{"compound": "Mg2AgAlSe4", "space_group": "I-42m", "system": "+0.8% biaxial strain in the (001) plane", "method": "HISS", "calculated smallest direct gap [eV]": 3.389, "energy relative to the unstrained cell [meV/atom]": 0.510, "mean in-plane stress, positive in tension [GPa]": 0.401}
{"compound": "H3F2", "space_group": "P1", "system": "at 3 GPa", "method": "rVV10", "calculated smallest direct gap [eV]": 8.236}